DFT results

formula & system & method & remark & total energy of the two-hydroxyl configuration minus that of the molecular configuration [eV] \\
\hline
one added water molecule (whole or as two hydroxyls) in amorphous In-Ga oxide (In:Ga = 3:1) & at a site beside a void where it rests at charge 0 as two hydroxyls, with O bonded to Ga at 2.17 Å, In at 2.21 Å, In at 2.29 Å, and O bonded to In at 2.16 Å, In at 2.19 Å, In at 2.35 Å & DD-PBE0 & a learned potential made the glass; not checked against measurements, and a related check on crystals missed; one site in one model & -1.21 \\
one H₂O impurity, intact or dissociated to a hydroxyl pair, in a-Ga-Zn-O (Ga:Zn = 5:1) & at a site beside a void where it rests at charge 0 as a whole molecule, with O bonded to Ga at 2.14 Å & HSE06 (relaxed in HSE06) & a learned potential made the glass; not checked against measurements, and a related check on crystals missed; one site in one model & 0.09 \\